First-principles data

## CeVO4 (space group P21/m)
DFT (r2SCAN) results
remark: the magnetic order is undecided
total magnetic moment per atom: 0.2 μB/atom

## iron(III) titanate (space group Pm, monoclinic)
r²SCAN+U results
total magnetic moment per atom: 0.0 μB/atom